Computed values

Calculations on the reaction SiOC(CH3)(CHC(CH3)(O))* → acac* + Si* on Si-terminated IrSi(011) (axes b < a < c) (acac: acetylacetonate) with harmonic transition-state theory on r2SCAN+rVV10//rev-vdW-DF2 (remark: the same calculation in rev-vdW-DF2 missed its lab check on barriers) yield a base-10 logarithm of the forward reaction rate constant in s⁻¹ at 200 °C of 1.7, a base-10 logarithm of the forward reaction rate constant in s⁻¹ at 300 °C of 4.1, a base-10 logarithm of the forward reaction rate constant in s⁻¹ at 400 °C of 5.7 and a 300 °C reverse rate constant per site at unit coverages, log10(k/s⁻¹) of 5.5.

With transition-state theory on optB88-vdW//r2SCAN+rVV10, we obtain for HfI4 adsorbed on a full inhibitor layer of pyridine (bound by pyridine → pyridine*; 2.5 per nm²), less one molecule per cell, on Ru(0001) (clean surface) (A = 1.57 nm² per cell) (remark: not checked against measurements; the inhibitors move aside, over an unknown barrier; with estimated vibrations) an Arrhenius E_des for intact molecular desorption at 250 °C of 3.56 eV, a lg(k_des/s⁻¹), molecular desorption, T = 150 °C of -23.9, a lg(k_des/s⁻¹), molecular desorption, T = 250 °C of -15.8 and a lg(k_des/s⁻¹), molecular desorption, T = 350 °C of -10.3.

With r2SCAN+rVV10 with HSE06 band edges, we obtain for a chromium interstitial defect in 3R-MoS2 (R3m) (remark: a lower state may be missing; less sure for a partly filled d or f shell; a charge may not be stable) a (+1/+2) defect level above the top of the valence band of 0.24 eV and a (+1/+2) defect level below the bottom of the conduction band of 1.19 eV.

Calculations on silanol-terminated α-cristobalite SiO2(101) (4.9 single silanols/nm²) with 3.7 OH/nm² replaced by Cl (surface area of 1.63 nm² per cell) with r2SCAN+rVV10 yield an Ev of the slab relative to E_vac of -8.53 eV and a vacuum-aligned CBM energy of the slab of -1.76 eV.

With ωB97M-V//ωB97X-D3(BJ), we obtain for gaseous HfCp2(OMe)2 (name: bis(cyclopentadienyl)dimethoxohafnium) an energy change of the cation on relaxation from the neutral geometry of -0.50 eV.

Calculations on an O atom (bonded to 4 In; 3.77 Å from the defect) at interstitial H (charge +1; as a hydroxyl; nearest metals In at 2.4 Å, In at 2.6 Å, In at 2.7 Å, Zn at 2.7 Å and In at 3.1 Å) in In-Ga-Zn oxide (amorphous, 4:1:1 metal atomic ratio) with HSE06 on r2SCAN geometries (remark: such values missed their lab check; a learned potential made the glass) yield a ¹⁷O quadrupolar coupling constant C_Q of 3.74 MHz.

With scalar-relativistic Hartree-Fock, we obtain for the Sn + W system (two neutral atoms in free space) (lowest electronic state found, relative to the separated-atom limit) (remark: not checked against measurements) a pair interaction energy at an interatomic distance of 0.4 Å of 8166.3 eV, a pair interaction energy at an interatomic distance of 0.45 Å of 5634.3 eV, a pair interaction energy at an interatomic distance of 0.5 Å of 4008.4 eV, a pair interaction energy at an interatomic distance of 0.6 Å of 2186.9 eV, a pair interaction energy at an interatomic distance of 0.7 Å of 1255.8 eV and a pair interaction energy at an interatomic distance of 0.8 Å of 740.2 eV.

Calculations on CH3OH/Co(0001) with RPBE//rev-vdW-DF2 (remark: the same calculation in rev-vdW-DF2 missed its lab check) yield an adsorption energy, with more negative values meaning stronger binding of 0.00 eV and an E_form (ref. CH4(g), H2O(g), H2(g)) of 1.29 eV.

Calculations on P42/nmc Y:ZrO2 (12.5% Y on the cation sublattice, 3.12% compensating V_O on the O sublattice, dopants filling adjacent (010) cation planes in sequence, indexed in the polar-phase cell) (σ = 0, Zr28Y4O62 supercell) with r2SCAN meta-GGA (remark: the tetragonal cell is distorted, and is tetragonal only on average) yield an average ion-clamped dielectric constant ε∞ of 4.90.

With ωB97M-V//ωB97X-D3(BJ), we obtain for gaseous TeCl(NH2) (name: amidochlorotellurium) a Te(5p) character of the attached electron's orbital at the anion's equilibrium geometry of 70 %, a N(2p) character of the attached electron's orbital at the anion's equilibrium geometry of 14 %, a Cl(3p) character of the attached electron's orbital at the anion's equilibrium geometry of 13 % and a root-mean-square radius of the excess electron's orbital at the optimized anion geometry of 2.0 angstrom.

Calculations on a hydrogen interstitial defect in HfSiO4 (I41/amd) (charge 0, spin 1/2, about C2 symmetry, nucleus: Si with 4 O at 1.63 to 1.64 Å, 1.91 Å from the atom with the most spin, mean of 2 alike) with HSE06 hybrid DFT (remark: this charge is never the stable one; the isotropic part lacks core polarization) yield a ²⁹Si Fermi contact term of 26.4 MHz and a ²⁹Si dipolar hyperfine coupling T (A∥ = a_iso + 2T) of -1.57 MHz.

With RPBE on r2SCAN geometries, we obtain for glide on (110) with slip vector 1/2[1-11] in AlIr (Pm-3m) (εxx = εyy = −2%, with x and y in the plane) (remark: not checked against measurements) a generalised stacking fault energy at complete slip, with relaxation restricted to the normal direction of 1077 mJ/m².

Calculations on F atom loss from gaseous SeOF to form SeO with r2SCAN-D4//ωB97X-D3(BJ) (remark: not checked against measurements) yield a BDE(0 K) of 3.45 eV.

With ωB97X-D3(BJ), we obtain for Pt(PF3)3 + SiH4 → PtH(SiH3)(PF3)3 (gas phase, oxidative addition) a q(Pt) (Hirshfeld, reactant 1) of -0.03 e, a Si–H interatomic distance for the bond undergoing reaction in the second reactant of 1.48 angstrom, a Mayer bond index for the Si-H bond that reacts in the second reactant of 0.96 and a q_Hirshfeld(Si) in reactant 2 of 0.29 e.

With r2SCAN+rVV10, we obtain for Pca2_1 HfO2:(La,Gd) with 3.12% La and 3.12% Gd on the cation sublattice and 1.56% charge-compensating V_O on the O sublattice (fully relaxed, single Hf30LaGdO63 SQS) an ECN(O) of 3.4 and a mean bond length around O of 2.134 angstrom.

With rev-vdW-DF2//r2SCAN+rVV10, we obtain for the ligand transfer F* + Si(CH3)3(NMe2) → NMe2* + SiF(CH3)3, which hands NMe2 to a top Zn atom (originally bonded to 4 F and 1 O) on (10-10) surface of fluorinated wurtzite-type ZnO, 11.9 F atoms/nm² (surface area of 1.34 nm² per cell) (remark: not checked against measurements; its electronic state is in doubt; the path was followed in a higher electronic state; the surface is metastable, as it has a lower form) a final-state energy before desorption, relative to the separated reactants of -0.59 eV.